Calculated properties

With HISS, we obtain for N on O's site near the interface of amorphous SiO2 on amorphous InGaZnO4 (model 2) (depth in a-InGaZnO4 = 1.5 Å, relative to interface 1) (remark: one site in one model; a metastable level in HSE06; an unsure charge correction; the same calculation in HSE06 missed its lab check) a +3/+2 CTL referenced to the VBM of amorphous InGaZnO4 of 1.62 eV.